Computed values

r2SCAN gives chalcopyrite CuInS2 in I-42d (at 3 GPa) a dilatation ΔV/V of -3.550 %.
r2SCAN predicts that rhombohedral Mg<sub>2</sub>Pb<sub>2</sub>SnS<sub>5</sub> in R3m (at 4 GPa) has a dilatation ΔV/V of -5.327 %.
r2SCAN predicts that tetragonal Zn<sub>2</sub>SnSe<sub>4</sub> in I-4 (at 1.5 GPa) has a dilatation ΔV/V of -3.436 %.
r2SCAN predicts that tetragonal GeSi<sub>5</sub> in I-4m2 (at 3 GPa) has a dilatation ΔV/V of -2.974 %.